First-principles data

At the r2SCAN meta-GGA level, Mn on the Ga site adjacent to O on the N site in GaN shows a (+2/+1) charge transition level above the VBM of 0.19 eV and a (+1/0) charge transition level above the VBM of 0.89 eV.
At the r2SCAN meta-GGA level, Be on the B site adjacent to a B-site vacancy in h-BN in P6_3/mmc (remark: Be_B–v_B(0) can rearrange into a lower defect; Be_B–v_B(0) has rearranged away from the named sites; Be_B–v_B can rearrange into a lower defect; v_B can rearrange into a lower defect) shows an association energy (positive if bound) for Be(B)⁰ + V(B)⁰ ⇌ (Be(B)-V(B))⁰ of 1.87 eV.
At the PBE0 level, C on O's site next to La on Zr's site in HfZrO4 in Pc (an ordered alloy) shows an association energy (positive if bound) for C(O)⁺² + La(Zr)⁻¹ ⇌ (C(O)-La(Zr))⁺¹ of 0.94 eV, an association energy (positive if bound) for C(O)⁺¹ + La(Zr)⁻¹ ⇌ (C(O)-La(Zr))⁰ of 0.82 eV, an association energy (positive if bound) for C(O)⁰ + La(Zr)⁻¹ ⇌ (C(O)-La(Zr))⁻¹ of 0.60 eV and an association energy (positive if bound) for C(O)⁻² + La(Zr)⁻¹ ⇌ (C(O)-La(Zr))⁻³ of -0.87 eV.
At the r2SCAN meta-GGA level, a LaAsO(100) slab in P2_1/m (outermost layer La, subsurface O) shows a surface formation energy of 0.71 J/m².
At the r2SCAN with HSE06 band edges level, a Ge-on-Mg antisite in MgGeTeO6 in P-31c (remark: further charges may be stable) shows a (+2/0) charge transition level above the VBM of 3.08 eV and a (+2/0) charge transition level below the CBM of 1.65 eV.
According to r2SCAN meta-GGA, a LaIrPtAl2(001) slab in P4/nmm (outermost layer half a layer of La, subsurface Al) has a workfunction of 2.57 eV.
According to r2SCAN+rVV10 with HSE06 band edges, Nb on the Sn site in Cd2Sn2SbP3 in C2 has an unpaired-electron count n_unp at a net charge of +1 of 0.00 and an unpaired-electron count n_unp at a net charge of 0 of 1.
According to r2SCAN meta-GGA, a Zr4ON(110) slab in I4_1md (outermost layer half a layer of ON, subsurface 2 Zr) has an out-of-plane displacement of outer oxygen atoms (positive away from the slab centre) of -0.23 angstrom and an out-of-plane displacement of outer nitrogen atoms (positive away from the slab centre) of -0.34 angstrom.